First-principles data

- BaMgMn2O6 (P-31m), temperature: 300: hybrid DFT (HSE06) (remark: without scattering by spins) lattice thermal conductivity (LTC) along the highest-LTC direction, HSE06-BTE, 300 K 15.70 W/(m K), directionally averaged lattice thermal conductivity κ_L of the isotopically pure crystal at room temperature from the HSE06 phonon BTE 12.01 W/(m K), a-axis lattice thermal conductivity at room temperature (BTE, HSE06) 15.70 W/(m K), lattice thermal conductivity κ_b at room temperature from HSE06 BTE calculations 15.70 W/(m K), c-axis lattice thermal conductivity at room temperature from the Boltzmann transport equation with HSE06 3.66 W/(m K)
- ordered MgSe0.5S0.5 (P-4m2), temperature: 300: hybrid DFT (HSE06) lattice thermal conductivity (LTC) along the highest-LTC direction, HSE06-BTE, 300 K 21.66 W/(m K), directionally averaged lattice thermal conductivity κ_L of the isotopically pure crystal at room temperature from the HSE06 phonon BTE 21.59 W/(m K), 4-phonon scattering normalised by total scattering for heat-transporting modes at room temperature (phonon Boltzmann equation, HSE06 hybrid DFT) 10.5 %, MFP below which phonons contribute 50% of κ_lat at room temperature (HSE06, BTE) 104.0 nm, a-axis lattice thermal conductivity at room temperature (BTE, HSE06) 21.66 W/(m K), lattice thermal conductivity κ_b at room temperature from HSE06 BTE calculations 21.66 W/(m K)